Simulation summary

DFT (r2SCAN) run on NbSe4(210) slab [P4/mcc] finished: work function = 4.6 eV
r2SCAN, quasi-harmonic to first order run on Y3CuTe5 [Cmcm] finished: mean linear thermal expansion at 300 K by r2SCAN = 13.9 10⁻⁶/K, mean linear thermal expansion from 300 to 1000 K by r2SCAN = 14.2 10⁻⁶/K, mean Grüneisen parameter at 300 K by r2SCAN = 1.07, thermal pressure coefficient at 300 K by r2SCAN = 1.31 MPa/K
hybrid DFT (HSE06) run on Mn3TeCl10 [Pnn2] finished: calculated least direct gap = 2.85 eV
r2SCAN+U run on Cu2MnTiO6 [Ibca] finished: largest atomic moment = 2.68 μB, magnetisation = 0.00 T, lead of parallel spins over the best other order = -44 meV per magnetic atom
DFT (r2SCAN) run on L12 Ni3Sn finished: excess of the states just below the Fermi level over those just above = 69 %, density of states on the side that has fewer = 0.23 per eV per atom
r2SCAN+rVV10 run on ZnBe4Te5 [I-4] finished: volume = 23 Å³/atom
the RPA on formation and cohesion (on r2SCAN's orbitals) run on Ba2Sb [I4/mmm] finished: formation energy by the RPA = -1.04 eV per atom, cohesive energy by the RPA = 3.15 eV per atom
DFT (r2SCAN) run on WNi3Cu2 [Pmmn] finished: net moment = 0.0 μB/atom
r2SCAN+rVV10 run on CrP2N5 [P-1] finished: density = 2.96 g/cm³, energy above competing phases = 42 meV/atom, cohesive energy = 4.86 eV/atom
DFT (r2SCAN) run on BePN2 [P21/c] finished: calculated band gap = 4.1 eV
hybrid DFT (HSE06) run on CsMn4AsS3 [Cmcm] finished: calculated band gap = 2.6 eV
r2SCAN+U run on Cu3Ge2Os2O12 [Pn-3] finished: shear modulus = 122 GPa, Young's modulus = 314 GPa
r2SCAN+rVV10 run on tungsten triselenide [P63/mcm] finished: density = 7.38 g/cm³, energy above competing phases = 333 meV/atom, cohesive energy = 4.25 eV/atom, states at Fermi level = 0.69 per eV per atom
r2SCAN+U run on TiTcO4 [I41md] finished: volume = 11 Å³/atom
DFT (r2SCAN) run on Ba2Fe3RuGe4 [C2] (remark: the magnetic order is undecided) finished: largest atomic moment = 2.71 μB, magnetisation = 0.00 T, size of the spin polarisation at Fermi level = 0.00 %, lead of parallel spins over the best other order = -43 meV per magnetic atom
DFT (r2SCAN) run on Sr2PbSn [Amm2] finished: net moment = 0.0 μB/atom
r2SCAN+rVV10 run on CdSn2As2 [R-3m] finished: energy of formation = -0.1 eV/atom
DFT (r2SCAN) run on Y2ZnGeO6 [Cc] finished: energy of formation = -2.9 eV/atom
DFT (r2SCAN) run on Mo2TcB2 [Cmmm] finished: shear modulus = 194 GPa, Young's modulus = 484 GPa
DFT (r2SCAN) run on ZrRu2O5 [Cmcm] (remark: the magnetic order is undecided) finished: largest atomic moment = 0.62 μB, magnetisation = 0.00 T, size of the spin polarisation at Fermi level = 0.00 %, lead of parallel spins over the best other order = -1 meV per magnetic atom
r2SCAN+rVV10 run on RhSbSe [Pmn21], treated as non-magnetic finished: energy of formation = -0.6 eV/atom
DFT (r2SCAN) run on BiRu2O7 [I212121] finished: net moment = 0.0 μB/atom
r2SCAN+rVV10 run on WNiP2 [P21/m], no spin finished: energy of formation = -0.4 eV/atom
r2SCAN+rVV10 run on RuSiO6 [C2] finished: calculated least direct gap = 2.68 eV
DFT (r2SCAN) run on Co6Rh4Pd9Sn [P4/mmm] (remark: the magnetic order is undecided) finished: largest atomic moment = 2.18 μB, magnetisation = 0.00 T, size of the spin polarisation at Fermi level = 0.00 %, lead of parallel spins over the best other order = -3 meV per magnetic atom
DFT (r2SCAN) run on Ca2RuO5 [P212121] finished: density = 4.37 g/cm³, energy above competing phases = 57 meV/atom, cohesive energy = 5.24 eV/atom
r2SCAN+U run on ZrTi2O5 [Cmc21] finished: largest atomic moment = 0.70 μB, magnetisation = 0.00 T, lead of parallel spins over the best other order = -3.1 meV per magnetic atom
r2SCAN+U+rVV10 run on CrNbO5 [P21/c] finished: calculated band gap = 1.7 eV
DFT (r2SCAN) run on YFe2C2 [Fddd] finished: density = 6.74 g/cm³, energy above competing phases = 125 meV/atom, states at Fermi level = 0.61 per eV per atom
derived from r2SCAN and from the RPA on formation and cohesion (on r2SCAN's orbitals) run on dialuminum trisulfide [Cc] finished: excess of the RPA's formation energy over the functional's = -0.10 eV per atom
hybrid DFT (HSE06) run on Na2GeS3 [Cmc21] finished: calculated least direct gap = 3.64 eV
DFT (r2SCAN) run on boron trisulfide [I213] finished: electronic permittivity by r2SCAN = 1.80